Calculated properties

K3TaNbSbO9 [Amm2] by DFT-PBE (remark: doubtful: it includes the strain energy of another functional's geometry) → ΔE_mix vs. Cmmm K₃TaNb₂O₉ and Cmmm K₃TaSb₂O₉ -14.21 meV per atom
monoclinic InGaO3 [C2/m], (001) surface, 11.8 Å film by TPSS → CBM depth below vacuum 5.78 eV
ZrNbBSi (112̄0) surface [R3m], 5.1 Å thick film by DFT-PBE → vacuum work function 3.92 eV
stishovite (silica), (100)-oriented surface, 4.2 Å thick film by PBEsol+D3(BJ) → CBM depth below vacuum 4.17 eV [measured: SiO2 (amorphous): electron affinity 0.9 eV (300 K, approximate)]
Hf3Ti2MoN6 [Pm], Cl substituting for N (next to 1 Hf, 2 Mo and 3 Ti), 16.7% Cl by AM05 → density of states N(E) averaged over approximately E_F ± 0.4 eV 0.353 states/eV per atom
LaGaTe₃ [P3m1], sheet, 1L nanosheet by PBE+D3(BJ) (remark: doubtful) → vacuum work function 4.54 eV
HfZrPdPtSi₂ (010) surface [Pmc2₁], 22.6 Å thick film by DFT (LDA) → vacuum work function 3.51 eV
HfSnS2SeTe, sheet by PET-OMAD-S (machine-learned potential) → alloy formation energy referenced to the corresponding Sn₂S₂SeTe and Hf₂S₂SeTe sheets 20.35 meV per atom